## the gas-phase dissociative electron attachment e⁻ + PdI2 → PdI + I⁻
B2GP-PLYP-D3(BJ)//ωB97X-D3(BJ) results
remark: not checked against measurements
thermochemical threshold E_th(0 K): -1.02 eV

## dipolar dissociation (DD) channel e⁻ + TiO(OH) → [OH]⁻ + [TiO]⁺ + e⁻ (gas phase)
B2GP-PLYP-D3(BJ)//ωB97X-D3(BJ) results
remark: not checked against measurements
thermochemical threshold E_th(0 K): 9.63 eV

## gas-phase ion-pair formation e⁻ + n-C3F7OCH3 → CH3OCF2CFCF3⁺ (rearranged) + F⁻ + e⁻, parent molecule: heptafluoropropyl methyl ether
PBE0-D3(BJ)//ωB97X-D3(BJ) results
remark: not checked against measurements
thermochemical threshold E_th(0 K): 9.23 eV

## Br⁻ production by DEA to gas-phase MoBr2(CO)3 with MoBr(CO)3 as the neutral fragment
PBE0-D3(BJ)//ωB97X-D3(BJ) results
remark: not checked against measurements; a ground state's spin is unsure
thermochemical threshold E_th(0 K): -0.68 eV

## gas-phase dissociative electron attachment e⁻ + SiH2Et → SiH2⁻ + C2H5
B2GP-PLYP-D3(BJ)//ωB97X-D3(BJ) results
remark: not checked against measurements
thermochemical threshold E_th(0 K): 1.59 eV

## gas-phase ion-pair dissociation e⁻ + CoOCl2 → CoCl2⁺ + O⁻ + e⁻
PBE0-D3(BJ)//ωB97X-D3(BJ) results
remark: not checked against measurements
thermochemical threshold E_th(0 K): 10.69 eV

## the gas-phase dissociative ionization e⁻ + AlMe2(NMe3) → AlMe2⁺ + NMe3 + 2 e⁻
r2SCAN-D4//ωB97X-D3(BJ) results
remark: not checked against measurements
thermochemical threshold E_th(0 K): 7.29 eV

## gas-phase dissociative ionization e⁻ + SnMeI → SnMe + I⁺ + 2 e⁻
ωB97M-V//ωB97X-D3(BJ) results
remark: not checked against measurements
thermochemical threshold E_th(0 K): 13.03 eV

## dipolar dissociation (DD) channel e⁻ + SiH3(OCH2CF3) → [OCH2CF3]⁻ + [SiH3]⁺ + e⁻ (gas phase)
PBE0-D3(BJ)//ωB97X-D3(BJ) results
remark: not checked against measurements
thermochemical threshold E_th(0 K): 10.35 eV

## gas-phase dissociative electron attachment e⁻ + Mg(NH2)(OtBu) → Mg(OtBu)⁻ + NH2
ωB97M-V//ωB97X-D3(BJ) results
remark: not checked against measurements
thermochemical threshold E_th(0 K): 2.31 eV

## gas-phase dissociative electron attachment e⁻ + EtC≡CEt → CH3CH2CCCH2CH2⁻ + H, parent molecule: 3-hexyne
PBE0-D3(BJ)//ωB97X-D3(BJ) results
remark: not checked against measurements
thermochemical threshold E_th(0 K): 4.13 eV

## gas-phase dissociative ionization e⁻ + SiF3(acac) → SiF2(acac)⁺ + F + 2 e⁻, acac: acetylacetonato
PBE0-D3(BJ)//ωB97X-D3(BJ) results
remark: not checked against measurements
thermochemical threshold E_th(0 K): 11.16 eV

## gas-phase dissociative electron attachment e⁻ + InMe(iPr) → In(iPr) + CH3⁻
r2SCAN-D4//ωB97X-D3(BJ) results
remark: not checked against measurements
thermochemical threshold E_th(0 K): 1.29 eV

## gas-phase dissociative electron attachment e⁻ + AlCl3(PMe3) → AlCl3⁻ + PMe3
r2SCAN-D4//ωB97X-D3(BJ) results
remark: not checked against measurements
thermochemical threshold E_th(0 K): 0.16 eV

## gas-phase dissociative ionization e⁻ + RuMe(CO) → RuMe⁺ + CO + 2 e⁻
CCSD(T)//ωB97X-D3(BJ) results
remark: not checked against measurements; a large triples correction; a ground state's spin is unsure
thermochemical threshold E_th(0 K): 9.49 eV

## gas-phase ion-pair formation e⁻ + SiMeBr3 → SiBr3⁻ + CH3⁺ + e⁻
CCSD(T)//ωB97X-D3(BJ) results
remark: not checked against measurements
thermochemical threshold E_th(0 K): 10.53 eV